Computed values

crystal	symmetry	observed	functional	result
MgZr₂Ta	Pmmm, orthorhombic	-	DFT (r2SCAN)	reflectance (450 nm) 55 %; reflectance (550 nm) 58 %; reflectance (633 nm) 58 %; reflectance (650 nm) 59 %
Li₂TlRhF₆	C2/c, monoclinic	-	DFT (r2SCAN)	formation energy -2.4 eV per atom
Ca₂PtSn₃	Cm, monoclinic	-	DFT (r2SCAN)	mean Bader basin volume (Ca) 15.0 Å³; mean Bader basin volume (Pt) 31.2 Å³; mean Bader basin volume (Sn) 30.1 Å³
Na₂FeCl₂F₄	C2/m, monoclinic	-	r2SCAN+U	hole mass (at 18° from [101]) 3.5 m_e; hole mass (at 9° from [10−1]) 12 m_e
SiO2	C2221	-	DFT (r2SCAN)	hole mass (along c) 1.4 m_e; hole mass (along a) 2.9 m_e
Nb2VSb	P42/mmc	-	DFT (r2SCAN)	sizes of spin moments (with spin-orbit coupling, V) 1.18 μB
CaCu₂O₄	Pmna, orthorhombic	-	DFT (r2SCAN)	field gradient Vzz (Ca) -1.45 ×10²¹ V/m²; field gradient's asymmetry (Ca) 0.05; quadrupole coupling size (Ca) 1.43 MHz; highest NQR line (Ca) 0.307 MHz; field gradient Vzz (Cu) -9.52 ×10²¹ V/m²; field gradient's asymmetry (Cu) 0.02
Ho₂Al₃Si₂	C2/m, monoclinic	-	DFT (r2SCAN)	shear modulus 73.1 GPa; Young's modulus 175 GPa; Poisson ratio 0.19; density 5.93 g/cm³; hydrostatic bulk modulus 95.0 GPa; universal anisotropy index 0.19
ZrCr₂	Cmcm, orthorhombic	ZrCr2 (C15, Fd-3m): bulk modulus = 162 GPa	DFT (r2SCAN)	bulk modulus 85 GPa
Tl₃CdNp₂O₉	P-3m1, trigonal	-	r2SCAN shifted to the HSE06 gap	refractive index at long wavelengths 2.47; electronic permittivity 6.09; refractive index at 589 nm 2.65; birefringence at long wavelengths 0.022; birefringence at 589 nm 0.053; onset of direct absorption at 1 per μm 1.88 eV
Sr3YMg4	P4/mmm	-	DFT (r2SCAN)	hydrostatic bulk modulus 24.5 GPa
K₃Ce(PO₄)₂	P2₁/m, monoclinic	-	hybrid DFT (HSE06)	sizes of the largest moments within atomic spheres (Ce) 0.94 μB
Na2PuF8	I4/mmm	-	r2SCAN shifted to the HSE06 gap	refractive index at long wavelengths 1.68; electronic permittivity 2.83; refractive index at 589 nm 1.75; birefringence at long wavelengths 0.059; birefringence at 589 nm 0.080; onset of direct absorption at 1 per μm 2.75 eV
CrTiSe4	P2/m	-	r2SCAN+rVV10	formation energy -1.0 eV per atom
Hf₂RhCu₃	P4mm, tetragonal	-	DFT (r2SCAN)	plasma frequency 3.11 eV; rms Fermi velocity 3.92 ×10⁵ m/s; resistivity times mean free path 21.4 ×10⁻¹⁶ Ω m²; lowest plasma frequency 1.28 eV; highest plasma frequency 3.70 eV; resistivity times mean free path along best axis 14.9 ×10⁻¹⁶ Ω m²
MgAg₆In₂	P4₂/mnm, tetragonal	-	DFT (r2SCAN)	theoretical band gap 0.0 eV
Sr₃OTe₂	C2/c, monoclinic	-	r2SCAN+rVV10	theoretical band gap 2.8 eV
Cs₂MgI₂Br₂	I4/mmm, tetragonal	-	r2SCAN shifted to the HSE06 gap with spin–orbit coupling	refractive index at 589 nm (across c) 1.84; refractive index at 589 nm (along c) 1.81
Sr₅GeSb₂	Pnma, orthorhombic	-	r2SCAN+rVV10	hole mass (along a) 0.92 m_e; hole mass (along b) 2.6 m_e; hole mass (along c) 3.2 m_e
Cu₂InF₈	I422, tetragonal	-	DFT (r2SCAN)	mean Bader charge (Cu) 1.51 e; mean Bader charge (In) 2.25 e; mean Bader charge (F) -0.66 e
Au2HfGa	I4/mmm	-	DFT (r2SCAN)	interband ε2 (0.5 eV) 28; interband ε2 (0.75 eV) 31; interband ε2 (1 eV) 39; interband ε2 (1.25 eV) 40; interband ε2 (1.5 eV) 32; interband ε2 (2 eV) 21
RbMg(CO₃)₂	C2/c, monoclinic	-	hybrid DFT (HSE06)	theoretical band gap 0.2 eV
Sr₃Si₄	P4₂/mnm, tetragonal	-	DFT (r2SCAN)	mean Bader basin volume (Sr) 21.0 Å³; mean Bader basin volume (Si) 31.7 Å³
CoSO₄	F-43m, cubic	-	r2SCAN+U	nearest neighbours (S–O) 1.46 Å; nearest neighbours (Co–O) 1.94 Å
FeCoRh2	I-4m2	-	DFT (r2SCAN)	formation energy 0.0 eV per atom
Au₃ZrTe₄	P-43m, cubic	-	r2SCAN+rVV10	formation energy -0.4 eV per atom
Ruddlesden–Popper Cs₂SnI₂Cl₂	-	-	r2SCAN+rVV10	electron density of states mass 0.76 m_e; effective density of conduction states at 300 K 1.6e+19 per cm³; distance to the next conduction band 0.00 eV; hole mass 0.28 m_e; hole density of states mass 0.85 m_e; effective density of valence states at 300 K 2e+19 per cm³
La₄Cu₄O₄Se₃S	P4mm, tetragonal	-	DFT (r2SCAN)	shear modulus 40.2 GPa; Young's modulus 104 GPa; Poisson ratio 0.29; density 6.64 g/cm³; hydrostatic bulk modulus 81.7 GPa; universal anisotropy index 0.41
Ge(IO3)4	P-1	-	r2SCAN+rVV10	electrons per atom (filled shells, Ge 4s) 0.6; band centre from the valence band top (filled shells, Ge 4s) -8.77 eV; electrons per atom (filled shells, Ge 4p) 1.0; band centre from the valence band top (filled shells, Ge 4p) -5.67 eV; electrons per atom (filled shells, I 5p) 2.2; band centre from the valence band top (filled shells, I 5p) -5.27 eV
La₂Pt₃Al₅	Cmc2₁, orthorhombic	-	DFT (r2SCAN)	electrons per atom (filled shells, La 5d) 2.4; band centre from the Fermi level (filled shells, La 5d) -2.78 eV; electrons per atom (filled shells, La 4f) 0.2; band centre from the Fermi level (filled shells, La 4f) -2.08 eV; electrons per atom (filled shells, Pt 5d) 9.0; band centre from the Fermi level (filled shells, Pt 5d) -3.87 eV
Ca2AlGe2	C2/m	-	DFT (r2SCAN)	elastic constant (C44) 26.5 GPa; elastic constant (C55) 41.7 GPa; elastic constant (C66) 25.1 GPa; elastic constant (C15) -0.7 GPa; elastic constant (C25) 3.1 GPa; elastic constant (C35) -5.8 GPa
MgTiIr2	P4/mmm	-	DFT (r2SCAN)	colour CIELAB (L*) 79; colour CIELAB (a*) 1; colour CIELAB (b*) 4; colour CIELAB (C*) 5